DFT results

B2NP [P-3m1, trigonal], at 2 GPa by r2SCAN+rVV10 => density of electronic states g(E) within roughly 0.2 eV on either side of the Fermi level 0.089 states/eV per atom
AgRbF3 [Pm-3m, cubic], -0.5% [111] uniaxial strain by WC => density of electronic states g(E) within roughly 0.2 eV on either side of the Fermi level 0.256 states/eV per atom
InHF [F-43m, cubic] by rSCAN => density of electronic states g(E) within roughly 0.2 eV on either side of the Fermi level 0.550 states/eV per atom, mean Fermi speed 3.308 10⁵ m/s
hcp Fe, +1.5% [11-20] uniaxial strain by DFT (PBEsol) (remark: doubtful) => density of electronic states g(E) within roughly 0.2 eV on either side of the Fermi level 1.253 states/eV per atom, mean Fermi speed 3.595 10⁵ m/s
Sn2VS6 [P-3m1, trigonal], -1% [11-20] uniaxial strain by PBE+D3(BJ) => density of electronic states g(E) within roughly 0.2 eV on either side of the Fermi level 0.271 states/eV per atom, spin polarization near the Fermi level 86.51 %, largest atomic spin magnetic moment 1.160 μB, energy relative to the unstrained structure 0.695 meV/atom, uniaxial normal stress (compression negative) -1.157 GPa
GaBNAs [P3m1], at 1.5 GPa by DFT-LDA => density of electronic states g(E) within roughly 0.2 eV on either side of the Fermi level 0.197 states/eV per atom
Ta2S5 [Cmmm] by RPBE => density of electronic states g(E) within roughly 0.2 eV on either side of the Fermi level 0.518 states/eV per atom
BiAgPBr [Pm, monoclinic], at 1.5 GPa by DFT-LDA => density of electronic states g(E) within roughly 0.2 eV on either side of the Fermi level 0.240 states/eV per atom
Cu3Ni2 [I4/mmm, tetragonal] by DFT (PBE) (remark: doubtful) => density of electronic states g(E) within roughly 0.2 eV on either side of the Fermi level 0.817 states/eV per atom
HgGeO3 [R32, rhombohedral], at 3 GPa by DFT (r2SCAN) (remark: doubtful) => density of electronic states g(E) within roughly 0.2 eV on either side of the Fermi level 0.013 states/eV per atom
TiGd2N3 [Immm, orthorhombic], (100) plane strained biaxially by +2% by DFT (PBEsol) => density of electronic states g(E) within roughly 0.2 eV on either side of the Fermi level 0.296 states/eV per atom, spin polarization near the Fermi level -28.62 %, largest atomic spin magnetic moment 6.765 μB, energy relative to the unstrained structure 11.91 meV/atom, average in-plane normal stress (+ tensile, − compressive) 7.435 GPa
ZnPtSr [Ima2, orthorhombic] by DFT (PBE) => density of electronic states g(E) within roughly 0.2 eV on either side of the Fermi level 0.430 states/eV per atom